Calculated properties

| compound | space group | case | functional | remark | surface formation energy [J m⁻²] |
|---|---|---|---|---|---|
| scheelite-type CaMoO4 (114) surface | I41/a | - | r²SCAN | - | 0.65 |
| CdAlGe3Si3AsS (11-23) surface | R3m | - | r²SCAN | may be polar | 1.08 |
| Y4Si3 | I-43d | (211) surface | r²SCAN | - | 1.34 |
| BaMgPdPtO6 (10-14) surface | P-31m | - | r²SCAN | - | 1.20 |
| CuSi2P3 (100) surface | Cmc21 | - | r²SCAN | - | 0.89 |
| Cs2Au3Br (0001) surface | P-3m1 | - | r2SCAN+rVV10 | - | 0.42 |
| RuTeSe | P213 | (100) surface | r²SCAN | - | 0.95 |
| Ge3N4 (321) surface | I-43d | - | r²SCAN | - | 2.08 |
| LiPtAl2 (111) surface | Fm-3m | alternate slab termination | GGA-PBEsol | - | 1.34 |
| MnCoSi4 (110) surface | Cmce | without spin polarization | r²SCAN | - | 1.78 |
| Mg3Ta6O11 (0001) surface | P-3m1 | - | r²SCAN | may be polar | 1.59 |
| Mn2Os3C (0001) surface | P-6m2 | - | r²SCAN | - | 3.06 |